First-principles data

## IrAl [No. 221], Mg diffusion by exchange with a vacancy, Al-site substitutional–vacancy pair, vacancy also on the Al site
r2SCAN results
remark: not checked against measurements; the ideal crystal is unstable in this method; activation energies built on it missed their lab check
migration energy for three-dimensional diffusion: 2.77 eV
energy of the highest solute–vacancy exchange transition state above the lowest-energy solute–vacancy pair: 2.77 eV

## diffusion of the pair of substitutional S and a vacancy on Ru sites along the Σ5 (310)[001] symmetric tilt grain boundary in CsCl-type RuAl
r2SCAN results
remark: not checked against measurements; may depend on the cell's width; the defect's lowest form includes an antisite, and might come apart
segregation energy relative to the same defect in bulk RuAl (negative = favourable): -2.47 eV

## individual silver atom adsorbed on Mo(110) bearing a (2×1) adlayer of oxygen in threefold-coordinated hollows at half-monolayer coverage, no chemical reaction with the support
PBEsol results
remark: the same calculation in r2SCAN+rVV10 missed its lab check
adatom adsorption energy vs. free atom, sign chosen so that positive means bound: 2.33 eV

## simulation model 2 of a non-crystalline SiO2 layer over non-crystalline InGaZnO4, O vacancy with added N (charge 0; spin moment 1 μB; 1.8 Å into the amorphous SiO2 from the interface; nearest its centre are N at 0.0 Å, Si at 1.7 Å and In at 2.1 Å) in a stack
PBEsol on HSE06 geometries results
remark: atoms' shifts narrowly missed their lab check; one small model of the interface
initial-state shift in the 2p binding energy of one silicon atom caused by the defect centered 1.7 Å away: 0.08 eV
initial-state shift in the 3d binding energy of one indium atom caused by the defect centered 2.1 Å away: -0.10 eV
defect-induced O 1s core-level binding energy shift (initial-state approximation, single atom at 2.7 Å from the defect centre, 3rd highest in value of 3 groups there): 0.08 eV
defect-induced initial-state O 1s binding-energy shift for one atom 2.7 Å from the defect center (2nd highest value among 3 site types at that distance): 0.16 eV
defect-induced initial-state O 1s binding-energy shift for one atom 2.7 Å from the defect center (highest value among 3 site types at that distance): 0.22 eV
initial-state shift in the 1s binding energy of one oxygen atom caused by the defect centered 2.8 Å away: 0.06 eV

## ZnO(0001) (wurtzite, hydroxylated, 5.6 bridging OH/nm²), C atom (in C8H24N4Ta; bonded to 3 H and N; one of 8 alike) of the adsorbed product of the step O-H* + Ta(NMe2)5 → O-Ta(NMe2)4* + HNMe2, surface concentration Γ = 0.92 nm⁻²
HSE06 ΔSCF on r2SCAN+rVV10 geometries results
remark: its lab check passed, but had no case like this; the slab has an unscreened polarization field; the slab's own field lowers the top's lines by roughly 0.2 eV against the substrate's; the product may have lower forms
E_B(C 1s) (adsorbate-free surface E_vac = 0, calibrated to one experimental line): 288.27 eV

## bare p(2x2) Ge(100) slab with buckled Ge–Ge dimers, band of the rock of CH3 bonded to N (the 2nd highest in wavenumber of 3 such; 4 modes per cell) at the reacting site after the step Hf(NMe2)4 → Hf(NMe2)3* + NMe2*, cell area 1.3 nm²
r2SCAN+rVV10 results
remark: the product may have lower forms
ω_harm (intensity-weighted mean): 1150 1/cm
harmonic freq. (deuterated, H → D): 930 1/cm

## amorphous SiO2 with 4.1 OH/nm², band of the Si-C stretch of CH2 bonded to C and Si (mixed with the skeletal bend at Si bonded to C, two Cl and O; one mode per cell) at the reacting site before the step O-H* + O-Si(nPr)Cl2* → (O)2Si(nPr)Cl* + HCl (earlier: Si(nPr)Cl3 binds at O-H and loses Cl as HCl), cell area 1.5 nm²
rev-vdW-DF2 results
remark: not checked against measurements; one small patch, and a learned potential made the glass
I_IR per cell (E ⊥ surface): 7.5 km/mol

## hafnium zirconate [No. 7], Y-Y pair (Y_{Zr}–Y_{Zr}), ordered alloy, ground-state structure in each charge state
HSE06 results
remark: the pair may not be bound; its two charges lie on unlike sites or axes; not checked against measurements
transition level ε(0/2-) measured from the VBM: 1.05 eV
dε(0/-2)/dP, referenced to the VBM: -9 meV/GPa
pressure coefficient of the energy separation from the (0/-2) level up to the CBM: 20 meV/GPa